{"compound": "amorphous Ga-Zn-O with Ga:Zn = 1:2", "system": "Zn atom (neighbours O at 1.86 and 1.98 Å; nearest metal Zn at 2.69 Å; 4.74 Å from the defect) with the most spin in its sphere at an O vacancy holding one H (charge 0; as H on metal; the missing O was bonded to 1 Ga and 2 Zn; nearest metals Ga at 1.8 Å, Zn at 1.9 Å, Zn at 2.1 Å, Zn at 3.0 Å and Ga at 3.4 Å)", "method": "HSE06 on r²SCAN geometries", "remark": "not checked against measurements; a learned potential made the glass; the isotropic part lacks core polarization; this form is never the stable one in HSE06", "isotropic ⁶⁷Zn hyperfine coupling [MHz]": 561, "principal ⁶⁷Zn hyperfine value (smallest in size) [MHz]": 548, "principal ⁶⁷Zn hyperfine value (middle in size) [MHz]": 551, "principal ⁶⁷Zn hyperfine value (largest in size) [MHz]": 586}
{"compound": "amorphous InGaZnO4 of low density (4.75 g/cm³)", "system": "Zn atom (neighbours O at 1.89, 1.92, 1.99 and 2.14 Å; nearest metal Zn at 2.73 Å; 2.5 Å from the defect) at an O vacancy holding two H (charge +1; as two H on metals; the missing O was bonded to 1 In and 3 Zn; nearest metals Zn at 1.8 Å, In at 2.0 Å, Zn at 2.1 Å, Zn at 3.0 Å and Zn at 3.1 Å)", "method": "r2SCAN", "remark": "a learned potential made the glass; the structure isn't a minimum in HSE06; the isotropic part lacks core polarization; this form is never the stable one in HSE06", "isotropic ⁶⁷Zn hyperfine coupling [MHz]": -9.4, "principal ⁶⁷Zn hyperfine value (smallest in size) [MHz]": -8.4, "principal ⁶⁷Zn hyperfine value (middle in size) [MHz]": -9.1, "principal ⁶⁷Zn hyperfine value (largest in size) [MHz]": -10.6}
{"compound": "amorphous InGaZnO_x (In/Ga/Zn molar ratio 1/1/2)", "system": "Zn atom (neighbours O at 1.87, 1.91 and 1.96 Å; nearest metal Ga at 3.02 Å; 2.51 Å from the defect) at an O vacancy holding one H (charge 0; as H on metal; the missing O was bonded to 2 Ga and 1 Zn; nearest metals Ga at 1.9 Å, Zn at 2.5 Å, Ga at 2.7 Å, Zn at 3.1 Å and Zn at 3.2 Å)", "method": "LAK on r²SCAN geometries", "remark": "not checked against measurements; a learned potential made the glass; the isotropic part lacks core polarization; this form is never the stable one in HSE06", "isotropic ⁶⁷Zn hyperfine coupling [MHz]": 13.9, "principal ⁶⁷Zn hyperfine value (smallest in size) [MHz]": 10.0, "principal ⁶⁷Zn hyperfine value (middle in size) [MHz]": 11.9, "principal ⁶⁷Zn hyperfine value (largest in size) [MHz]": 19.7}
{"compound": "amorphous In-Zn-O with In:Zn = 1:3", "system": "Zn atom (neighbours O at 1.96, 1.99 and 2.05 Å; H at 1.65 Å; nearest metal Zn at 3.02 Å; 1.65 Å from the defect) at an O vacancy holding one H (charge 0; as H on metal; the missing O was bonded to 2 In and 2 Zn; nearest metals Zn at 2.0 Å, In at 2.1 Å, In at 2.4 Å, Zn at 3.0 Å and Zn at 3.1 Å)", "method": "LAK on r²SCAN geometries", "remark": "not checked against measurements; a learned potential made the glass; the isotropic part lacks core polarization; this form is never the stable one in HSE06", "isotropic ⁶⁷Zn hyperfine coupling [MHz]": 52.7, "principal ⁶⁷Zn hyperfine value (smallest in size) [MHz]": 48.7, "principal ⁶⁷Zn hyperfine value (middle in size) [MHz]": 50.0, "principal ⁶⁷Zn hyperfine value (largest in size) [MHz]": 59.4}
{"compound": "amorphous InGaZnO_x (In/Ga/Zn molar ratio 2/1/1)", "system": "Zn atom (neighbours O at 1.90, 1.98 and 1.99 Å; H at 1.80 Å; nearest metal Zn at 2.70 Å; 1.8 Å from the defect) at an O vacancy holding one H (charge 0; as H on metal; the missing O was bonded to 1 In, 1 Ga and 1 Zn; nearest metals Zn at 2.0 Å, Ga at 2.2 Å, In at 2.2 Å, Ga at 3.0 Å and Zn at 3.5 Å)", "method": "r2SCAN", "remark": "not checked against measurements; a learned potential made the glass; the structure isn't a minimum in HSE06; it may ionize in a larger cell; the isotropic part lacks core polarization; this form is never the stable one in HSE06", "isotropic ⁶⁷Zn hyperfine coupling [MHz]": 28.7, "principal ⁶⁷Zn hyperfine value (smallest in size) [MHz]": 25.2, "principal ⁶⁷Zn hyperfine value (middle in size) [MHz]": 26.5, "principal ⁶⁷Zn hyperfine value (largest in size) [MHz]": 34.5}
{"compound": "amorphous Ga-Zn-O with Ga:Zn = 5:1", "system": "Zn atom (neighbours O at 1.96, 1.97, 1.98 and 2.06 Å; H at 1.85 Å; nearest metal Ga at 2.96 Å; 1.85 Å from the defect) at an O vacancy holding one H (charge 0; as H on metal; the missing O was bonded to 2 Ga and 1 Zn; nearest metals Ga at 1.6 Å, Ga at 1.8 Å, Zn at 2.2 Å, Ga at 2.9 Å and Ga at 3.1 Å)", "method": "HSE06 on r²SCAN geometries", "remark": "not checked against measurements; a learned potential made the glass; it may ionize in a larger cell; the isotropic part lacks core polarization; this form is never the stable one in HSE06", "isotropic ⁶⁷Zn hyperfine coupling [MHz]": 29.0, "principal ⁶⁷Zn hyperfine value (smallest in size) [MHz]": 26.5, "principal ⁶⁷Zn hyperfine value (middle in size) [MHz]": 27.4, "principal ⁶⁷Zn hyperfine value (largest in size) [MHz]": 33.2}
{"compound": "amorphous Ga-Zn oxide (Ga:Zn = 1:5)", "system": "Zn atom (neighbours O at 1.94, 1.94 and 2.00 Å; nearest metal Ga at 2.96 Å; 1.93 Å from the defect) at an O vacancy (charge +1; the missing O was bonded to 1 Ga and 2 Zn; nearest metals Ga at 1.8 Å, Zn at 1.9 Å, Zn at 2.6 Å, Zn at 2.8 Å and Zn at 2.9 Å)", "method": "HSE06 on r²SCAN geometries", "remark": "not checked against measurements; a learned potential made the glass; the isotropic part lacks core polarization; this form is never the stable one in HSE06", "isotropic ⁶⁷Zn hyperfine coupling [MHz]": 79.3, "principal ⁶⁷Zn hyperfine value (smallest in size) [MHz]": 71.2, "principal ⁶⁷Zn hyperfine value (middle in size) [MHz]": 73.9, "principal ⁶⁷Zn hyperfine value (largest in size) [MHz]": 92.8}
{"compound": "amorphous InGaZnO_x (In/Ga/Zn molar ratio 5/1/6)", "system": "Zn atom (neighbours O at 1.98, 2.00, 2.02 and 2.07 Å; nearest metal Zn at 2.71 Å; 1.96 Å from the defect) at an O vacancy (charge +1; the missing O was bonded to 1 In, 1 Ga and 2 Zn; nearest metals Ga at 1.9 Å, In at 2.0 Å, Zn at 2.0 Å, Zn at 2.8 Å and Zn at 2.9 Å)", "method": "r2SCAN", "remark": "not checked against measurements; a learned potential made the glass; it may ionize in a larger cell; the isotropic part lacks core polarization; this form is never the stable one in HSE06", "isotropic ⁶⁷Zn hyperfine coupling [MHz]": 31.2, "principal ⁶⁷Zn hyperfine value (smallest in size) [MHz]": 27.4, "principal ⁶⁷Zn hyperfine value (middle in size) [MHz]": 28.8, "principal ⁶⁷Zn hyperfine value (largest in size) [MHz]": 37.3}
{"compound": "amorphous InGaZnO_x (In/Ga/Zn molar ratio 1/3/6)", "system": "Zn atom (neighbours O at 1.91, 1.91 and 2.06 Å; nearest metal Ga at 2.88 Å; 1.98 Å from the defect) at an O vacancy (charge +1; the missing O was bonded to 1 In, 1 Ga and 2 Zn; nearest metals Ga at 1.9 Å, Zn at 2.0 Å, Zn at 2.3 Å, In at 2.8 Å and Ga at 3.5 Å)", "method": "HSE06 on r²SCAN geometries", "remark": "not checked against measurements; a learned potential made the glass; the isotropic part lacks core polarization; this form is never the stable one in HSE06", "isotropic ⁶⁷Zn hyperfine coupling [MHz]": 155, "principal ⁶⁷Zn hyperfine value (smallest in size) [MHz]": 146, "principal ⁶⁷Zn hyperfine value (middle in size) [MHz]": 149, "principal ⁶⁷Zn hyperfine value (largest in size) [MHz]": 170}
{"compound": "amorphous InGaZnO_x (In/Ga/Zn molar ratio 1/1/4)", "system": "metal with the most spin at an O vacancy (charge +1)", "method": "r2SCAN", "remark": "not checked against measurements; a learned potential made the glass; the isotropic part lacks core polarization; such forms are almost never the stable ones; most sites may ionize in a larger cell", "isotropic ⁶⁷Zn hyperfine coupling (mean over 9 sites where that is Zn) [MHz]": 290, "isotropic ⁶⁷Zn hyperfine coupling (lowest of 9 sites where that is Zn) [MHz]": 220, "isotropic ⁶⁷Zn hyperfine coupling (highest of 9 sites where that is Zn) [MHz]": 396, "scatter (1σ) of the isotropic ⁶⁷Zn hyperfine coupling (over 9 sites where that is Zn) [MHz]": 68}
{"compound": "amorphous InGaZnO_x (In/Ga/Zn molar ratio 1/2/1)", "system": "Zn atom (neighbours O at 1.93, 1.98, 2.02 and 2.04 Å; nearest metal Ga at 2.82 Å; 3.84 Å from the defect) at an O vacancy (charge +1; the missing O was bonded to 1 In and 2 Ga; nearest metals Ga at 1.6 Å, Ga at 2.8 Å, In at 2.8 Å, In at 2.9 Å and Zn at 3.2 Å)", "method": "LAK on r²SCAN geometries", "remark": "not checked against measurements; a learned potential made the glass; the isotropic part lacks core polarization; this form is never the stable one in HSE06", "isotropic ⁶⁷Zn hyperfine coupling [MHz]": 11.4, "principal ⁶⁷Zn hyperfine value (smallest in size) [MHz]": 10.8, "principal ⁶⁷Zn hyperfine value (middle in size) [MHz]": 11.6, "principal ⁶⁷Zn hyperfine value (largest in size) [MHz]": 11.8}
{"compound": "amorphous Ga-Zn-O with Ga:Zn = 1:1", "system": "Zn atom (neighbours O at 2.02, 2.02, 2.08, 2.10 and 2.12 Å; nearest metal Ga at 2.90 Å; 4.94 Å from the defect) at an O vacancy (charge +1; the missing O was bonded to 2 Ga and 1 Zn; nearest metals Ga at 1.6 Å, Ga at 1.8 Å, Zn at 2.5 Å, Ga at 3.0 Å and Zn at 3.3 Å)", "method": "r2SCAN", "remark": "not checked against measurements; a learned potential made the glass; the isotropic part lacks core polarization; this form is never the stable one in HSE06", "isotropic ⁶⁷Zn hyperfine coupling [MHz]": 9.0, "principal ⁶⁷Zn hyperfine value (smallest in size) [MHz]": 7.8, "principal ⁶⁷Zn hyperfine value (middle in size) [MHz]": 8.6, "principal ⁶⁷Zn hyperfine value (largest in size) [MHz]": 10.5}
{"compound": "amorphous In-Ga-Zn oxide (In:Ga:Zn = 2:1:2)", "system": "Zn atom (neighbours O at 1.90 and 1.98 Å; H at 1.61 Å; nearest metal In at 2.82 Å; 1.61 Å from the defect) at an O vacancy holding one H (charge 0; as H on metal; the missing O was bonded to 2 In and 1 Zn; nearest metals Zn at 1.8 Å, In at 2.1 Å, In at 2.4 Å, Zn at 2.9 Å and Ga at 3.6 Å)", "method": "LAK on r²SCAN geometries", "remark": "not checked against measurements; a learned potential made the glass; the isotropic part lacks core polarization; this form is never the stable one in HSE06", "isotropic ⁶⁷Zn hyperfine coupling [MHz]": 128, "principal ⁶⁷Zn hyperfine value (smallest in size) [MHz]": 115, "principal ⁶⁷Zn hyperfine value (middle in size) [MHz]": 117, "principal ⁶⁷Zn hyperfine value (largest in size) [MHz]": 152}
{"compound": "amorphous InGaZnO_x (In/Ga/Zn molar ratio 2/3/1)", "system": "Zn atom (neighbours O at 1.94, 1.97, 1.97 and 2.03 Å; nearest metal Zn at 2.74 Å; 4.12 Å from the defect) at an O vacancy (charge +1; the missing O was bonded to 1 In and 2 Ga; nearest metals Ga at 1.8 Å, In at 2.3 Å, Ga at 2.6 Å, Ga at 3.4 Å and Ga at 3.8 Å)", "method": "r2SCAN", "remark": "not checked against measurements; a learned potential made the glass; the isotropic part lacks core polarization; this form is never the stable one in HSE06", "isotropic ⁶⁷Zn hyperfine coupling [MHz]": 30.3, "principal ⁶⁷Zn hyperfine value (smallest in size) [MHz]": 29.4, "principal ⁶⁷Zn hyperfine value (middle in size) [MHz]": 29.5, "principal ⁶⁷Zn hyperfine value (largest in size) [MHz]": 32.1}
{"compound": "amorphous Ga-Zn-O with Ga:Zn = 2:1", "system": "Zn atom (neighbours O at 1.98, 1.99, 2.12, 2.12 and 2.27 Å; nearest metal Zn at 2.85 Å; 2.8 Å from the defect) at interstitial H (charge 0; as H on metal; nearest metals Zn at 1.7 Å, Ga at 1.9 Å, Ga at 2.6 Å, Zn at 2.8 Å and Ga at 3.4 Å)", "method": "HSE06 on r²SCAN geometries", "remark": "a learned potential made the glass; the structure isn't a minimum in HSE06; the isotropic part lacks core polarization; this form is never the stable one in HSE06", "isotropic ⁶⁷Zn hyperfine coupling [MHz]": -5.4, "principal ⁶⁷Zn hyperfine value (smallest in size) [MHz]": -5.2, "principal ⁶⁷Zn hyperfine value (middle in size) [MHz]": -5.4, "principal ⁶⁷Zn hyperfine value (largest in size) [MHz]": -5.5}
{"compound": "amorphous In-Ga-Zn oxide (In:Ga:Zn = 1:3:2)", "system": "Zn atom (neighbours O at 1.97, 1.98, 2.07 and 2.07 Å; nearest metal Zn at 3.04 Å; 2.32 Å from the defect) at an O vacancy (charge +1; the missing O was bonded to 1 In, 1 Ga and 2 Zn; nearest metals Ga at 1.6 Å, Zn at 1.9 Å, Zn at 2.3 Å, In at 2.7 Å and Ga at 3.5 Å)", "method": "r2SCAN", "remark": "not checked against measurements; a learned potential made the glass; the isotropic part lacks core polarization; this form is never the stable one in HSE06", "isotropic ⁶⁷Zn hyperfine coupling [MHz]": -5.9, "principal ⁶⁷Zn hyperfine value (smallest in size) [MHz]": -5.1, "principal ⁶⁷Zn hyperfine value (middle in size) [MHz]": -6.0, "principal ⁶⁷Zn hyperfine value (largest in size) [MHz]": -6.5}
{"compound": "amorphous In-Zn-O with In:Zn = 1:2", "system": "Zn atom (neighbours O at 1.95, 1.99 and 2.00 Å; H at 1.64 and 1.85 Å; nearest metal Zn at 2.80 Å; 1.64 Å from the defect) at an O vacancy holding two H (charge +1; as two H on metals; the missing O was bonded to 1 In and 3 Zn; nearest metals Zn at 1.7 Å, In at 1.9 Å, Zn at 2.2 Å, Zn at 2.7 Å and In at 3.2 Å)", "method": "LAK on r²SCAN geometries", "remark": "a learned potential made the glass; the isotropic part lacks core polarization; this form is never the stable one in HSE06", "isotropic ⁶⁷Zn hyperfine coupling [MHz]": -51.2, "principal ⁶⁷Zn hyperfine value (smallest in size) [MHz]": -33.0, "principal ⁶⁷Zn hyperfine value (middle in size) [MHz]": -49.4, "principal ⁶⁷Zn hyperfine value (largest in size) [MHz]": -71.2}
{"compound": "amorphous In-Zn-O with In:Zn = 1:5", "system": "Zn atom (neighbours O at 1.91, 1.94, 1.99 and 2.00 Å; nearest metal Zn at 2.88 Å; 5.05 Å from the defect) at an O vacancy (charge +1; the missing O was bonded to 4 Zn; nearest metals Zn at 1.9 Å, Zn at 1.9 Å, Zn at 2.0 Å, Zn at 2.1 Å and Zn at 3.5 Å)", "method": "HSE06 on r²SCAN geometries", "remark": "not checked against measurements; a learned potential made the glass; it may ionize in a larger cell; the isotropic part lacks core polarization; this form is never the stable one in HSE06", "isotropic ⁶⁷Zn hyperfine coupling [MHz]": 15.4, "principal ⁶⁷Zn hyperfine value (smallest in size) [MHz]": 14.2, "principal ⁶⁷Zn hyperfine value (middle in size) [MHz]": 14.6, "principal ⁶⁷Zn hyperfine value (largest in size) [MHz]": 17.4}
{"compound": "amorphous In-Zn-O with In:Zn = 1:1", "system": "Zn atom (neighbours O at 1.93, 1.94, 2.05 and 2.05 Å; H at 1.87 Å; nearest metal Zn at 2.85 Å; 1.87 Å from the defect) at interstitial H (charge 0; as H on metal; nearest metals Zn at 1.7 Å, Zn at 1.9 Å, Zn at 2.5 Å, Zn at 3.1 Å and Zn at 3.1 Å)", "method": "r2SCAN", "remark": "a learned potential made the glass; the structure isn't a minimum in HSE06; the isotropic part lacks core polarization; this form is never the stable one in HSE06", "isotropic ⁶⁷Zn hyperfine coupling [MHz]": -40.3, "principal ⁶⁷Zn hyperfine value (smallest in size) [MHz]": -32.2, "principal ⁶⁷Zn hyperfine value (middle in size) [MHz]": -36.5, "principal ⁶⁷Zn hyperfine value (largest in size) [MHz]": -52.2}
{"compound": "amorphous In-Ga-Zn oxide (In:Ga:Zn = 2:1:3)", "system": "Zn atom (neighbours O at 1.91, 1.97 and 2.00 Å; nearest metal Zn at 2.86 Å; 2.16 Å from the defect) at an O vacancy (charge +1; the missing O was bonded to 1 In, 1 Ga and 2 Zn; nearest metals Ga at 1.8 Å, Zn at 2.2 Å, Zn at 2.3 Å, In at 2.5 Å and Zn at 3.5 Å)", "method": "LAK on r²SCAN geometries", "remark": "not checked against measurements; a learned potential made the glass; the isotropic part lacks core polarization; this form is never the stable one in HSE06", "isotropic ⁶⁷Zn hyperfine coupling [MHz]": 16.1, "principal ⁶⁷Zn hyperfine value (smallest in size) [MHz]": 12.4, "principal ⁶⁷Zn hyperfine value (middle in size) [MHz]": 13.6, "principal ⁶⁷Zn hyperfine value (largest in size) [MHz]": 22.5}
{"compound": "amorphous InGaZnO_x (In/Ga/Zn molar ratio 3/1/1)", "system": "Zn atom (neighbours O at 1.93, 1.97, 2.03 and 2.08 Å; H at 1.72 Å; nearest metal In at 3.02 Å; 1.72 Å from the defect) at interstitial H (charge 0; as H on metal; nearest metals Zn at 1.7 Å, In at 1.9 Å, In at 3.4 Å, In at 3.5 Å and Zn at 3.6 Å)", "method": "LAK on r²SCAN geometries", "remark": "a learned potential made the glass; the structure isn't a minimum in HSE06; the isotropic part lacks core polarization; this form is never the stable one in HSE06", "isotropic ⁶⁷Zn hyperfine coupling [MHz]": -58.9, "principal ⁶⁷Zn hyperfine value (smallest in size) [MHz]": -37.9, "principal ⁶⁷Zn hyperfine value (middle in size) [MHz]": -61.9, "principal ⁶⁷Zn hyperfine value (largest in size) [MHz]": -76.7}